Computed values

PBEsol on HSE06 geometries run on zinc-blende GaAs (space group F-43m), O on As's site next to Si on Ga's site, charge +1, spin 1/2, about C1 symmetry, nucleus: As with 4 Ga at 2.44 to 2.46 Å, 2.46 Å from the atom with the most spin (remark: this charge is never the stable one; the isotropic part lacks core polarization; in a test radical the isotropic part was over 25% off the all-electron value) finished: ⁷⁵As isotropic hyperfine coupling constant a_iso = 59.3 MHz, ⁷⁵As dipolar hyperfine coupling A_dip (A∥ = A_iso + 2A_dip) = 13.9 MHz